Computed values

Crystal	Symmetry	System	Method	Remark	Result
PoTe3Se8	C2	-	HSE06+D3(BJ)	-	formation energy 0.0 eV/atom
MnCrNb2	Fm-3m	-	HSEsol	-	volume 14 Å³/atom
Ga4BAs5	R3m	-	GGA-PBEsol	-	formation energy -0.1 eV/atom
Al3YO6	R3	+2.25% uniaxial strain along [0001]	GGA-PBEsol	-	computed band gap 5.0 eV
Cu2V2C	R-3m	on the lattice of V2Pd2C	r²SCAN	-	nearest-neighbor distance averaged over all atoms 2.264 Å; Cu-site bond length averaged over the 12 nearest neighbours 2.777 Å
FeMn2Si	F-43m	-	DFT-LDA	not the ground state; doubtful	density of states within about 0.2 eV of the Fermi energy 0.504 states/eV per atom; average vF 1.569 10⁵ m/s; near-EF spin polarization 69.02 %; maximum atom-resolved spin moment 2.440 μB
ordered Hf0.25Zr0.75N	Pmmm	-	r²SCAN	-	Debye temperature from elastic constants 621.8 K
CdMg6S7	R3m	-	PET-MAD-S 1.6+D3(BJ) (machine-learned potential)	-	stiffness matrix element C44 17.23 GPa; Poisson's ratio (Hill) 0.353; polycrystalline longitudinal elastic wave velocity vl 5.843 km s⁻¹; polycrystalline shear wave velocity 2.785 km s⁻¹; Debye temperature from elastic constants 329.3 K